Calculated properties

Compound & Case & Method & Remark & Dissolution energy at the most favourable site (referenced to the free gas, negative for binding, 5-cell median) [eV] \\
\hline
GeS$_2$ in the amorphous state & one Kr atom & r2SCAN on r2SCAN+rVV10 geometries & not checked against measurements; a learned potential made the glass & 0.05 \\
HfO$_2$ in the amorphous state & one triplet O2 molecule & rev-vdW-DF2 on r2SCAN+rVV10 geometries & not checked against measurements; a learned potential made the glass; the search can miss sites where the gas takes an electron or reacts; in some cells the gas is partly an ion, which semilocal DFT favours, or some of the gas's spin passes to the glass & 1.12 \\